DFT results

crystal; case; theory; remark; smallest bonded Hf–O distance [Å]; longest Hf–O bond [Å]; Hf-F bond distance [Å]; bond length between surface Hf and adsorbate F [Å]
amorphous HfO2 surface at a coverage of 6.7 F atoms per nm²; "surface Hf atom (bonded to 5 O and F, and to F of the adsorbate; 3.2 Å below the adsorbate-free surface's top heavy atom) beside reacted ClF3 (split into ClF2 (on Hf) and F (on Hf)), coverage 0.84 per nm²"; r2SCAN+rVV10; "one small patch, and a learned potential made the glass; the surface is metastable, as it has a lower form; other products may be lower"; 2.05; 2.56; 2.15; 2.03